Simulation summary

Li2C6I (R3m) by r2SCAN+rVV10 => enthalpy of formation -0.32 eV atom⁻¹
CeOs2 (Fd-3m) by DFT-r2SCAN => enthalpy of formation -0.23 eV atom⁻¹
AuCu3-type Pt3Lu by DFT-r2SCAN => enthalpy of formation -1.12 eV atom⁻¹
CeNH (P4/nmm) by DFT-r2SCAN => enthalpy of formation -1.17 eV atom⁻¹
Zn4LiP3 (R3m) by LAK => enthalpy of formation -0.43 eV atom⁻¹
Pb2Y (Cmcm) by DFT-r2SCAN => enthalpy of formation -0.51 eV atom⁻¹ [measured: Pb2Y (phase not stated): formation enthalpy = -111.7 kJ/mol, or -0.3859 eV/atom (direct isoperibol calorimetry)]
β-gallium(II) selenide by vdW-DF-cx => enthalpy of formation -0.55 eV atom⁻¹ [measured: GaSe (phase not stated): formation enthalpy = -35 kcal/mol (298 K, combustion calorimetry)]
K2NaInF6 (Fm-3m) by r2SCAN+rVV10 => enthalpy of formation -3.03 eV atom⁻¹
Co2LiO4 (Imma) by r2SCAN+U => enthalpy of formation -1.40 eV atom⁻¹
Nb4Ba5O15 (P-3m1) by DFT-r2SCAN => enthalpy of formation -3.21 eV atom⁻¹
InSeF (C2/m) by r2SCAN+rVV10 => enthalpy of formation -1.60 eV atom⁻¹
hexagonal barium iodide by r2SCAN+rVV10 => enthalpy of formation -2.10 eV atom⁻¹ [measured: BaI2 (Pnma): formation enthalpy = -602 kJ/mol, or -2.08 eV/atom (298 K)]
PtPd2Mg2Na (P-3m1) by DFT-r2SCAN => enthalpy of formation -0.52 eV atom⁻¹
Ba6AlSi5 (Amm2) by DFT-r2SCAN => enthalpy of formation -0.49 eV atom⁻¹
PtPdY2 (Fm-3m) by DFT-PBEsol => enthalpy of formation -1.03 eV atom⁻¹
ZnRbPS4 (I-4) by r2SCAN+rVV10 => enthalpy of formation -0.84 eV atom⁻¹
BeBF5 (I2_12_12_1) by r2SCAN+rVV10 => enthalpy of formation -3.20 eV atom⁻¹
RhRb3F6 (Fm-3m) by r2SCAN+rVV10 => enthalpy of formation -2.62 eV atom⁻¹
Li4PdH4 (I4/mmm) by DFT-r2SCAN => enthalpy of formation -0.46 eV atom⁻¹
K2O2 (potassium peroxide) (C2/m) by r2SCAN+rVV10 => enthalpy of formation -1.23 eV atom⁻¹ [measured: K2O2 (Cmce): formation enthalpy = -494.1 kJ/mol (298.15 K)]
MoZnLi3O5 (P-1) by DFT-r2SCAN => enthalpy of formation -2.10 eV atom⁻¹
KNa2BP2 (C2/m) by r2SCANh => enthalpy of formation -0.49 eV atom⁻¹
B2 FeCo (Pm-3m) by DFT-r2SCAN => enthalpy of formation -0.22 eV atom⁻¹
Tl2LuPtTe4 (R-3m) by rev-vdW-DF2 => enthalpy of formation -0.58 eV atom⁻¹
Cs2Na3C2N7 (Fmmm) by DFT-r2SCAN => enthalpy of formation -0.40 eV atom⁻¹
Sr3H3I2Br (Cmme) by r2SCAN+rVV10 => enthalpy of formation -1.46 eV atom⁻¹
WS2 (tungsten disulphide) (P31m) by r2SCAN+rVV10 => enthalpy of formation -0.72 eV atom⁻¹ [measured: WS2 (P63/mmc): formation enthalpy = -62 kcal/mol (298 K)]
SnCaS2 (P4/mmm) by vdW-DF3-opt2 => enthalpy of formation -1.40 eV atom⁻¹
SrMg3Tl (P4/nmm) by DFT-r2SCAN => enthalpy of formation -0.24 eV atom⁻¹
Rb2TeS2 (Imm2) by r2SCAN+rVV10 => enthalpy of formation -0.96 eV atom⁻¹
Nb3AsSe3 (P6_3/m) by r2SCAN+rVV10 => enthalpy of formation -0.97 eV atom⁻¹
SiO2 (silicon dioxide) (P2_1) by r2SCAN+rVV10 => enthalpy of formation -3.02 eV atom⁻¹ [measured: SiO2 (low quartz (α-quartz), P3121): formation enthalpy = -910.9 kJ/mol (298 K)]